First-principles data

crystal  space group  case  experiment  method  remark  result
SrAu2ZnSn  F222  ordered, space group F222  -  PET-OMat-S (machine-learned potential)  -  formation energy per atom -0.5 eV atom⁻¹
Be8CoIrAl2  P-4m2  +0.5% uniaxial strain along [100]  -  r²SCAN  doubtful  electron effective mass 0.37 mₑ
ordered Sc0.25Al0.75N  P-43m  -  -  PET-MAD-S 1.6 (machine-learned potential)  -  bulk modulus 181 GPa
hexalithium uranate  R-3m  ε_biax = +3% in the (0001) plane, all other strains zero  -  r²SCAN  -  mean nearest-neighbor separation 1.996 angstrom; minimum first-shell distance around O 1.987 angstrom; d_max from O to its first coordination shell 2.109 angstrom
KPbF3  Pm-3m  -  -  PBEsol+D3  -  mh* (harmonic average over directions) 0.313 mₑ; VRH shear modulus G 13.04 GPa; Hill Young's modulus EH 36.07 GPa; single-crystal elastic constant C11 121.1 GPa; single-crystal elastic constant C12 16.62 GPa
ordered SrSn0.75Si0.25  Pmm2  lattice fixed to that of Sr4Ga3Si  -  r²SCAN  -  mean nearest-neighbor separation 3.047 angstrom; mean distance between the tin site and the 2 closest atoms 2.825 angstrom
dicalcium magnesium disilicate  P-421m  -  formation enthalpy = -902.3 kcal/mol (akermanite, single crystal, 298 K)  TM  -  formation energy per atom -3.1 eV atom⁻¹
NiCo5Ge3  P63/mcm  P = 2 GPa  -  GGA-PBEsol  -  atomic volume 11 Å³ per atom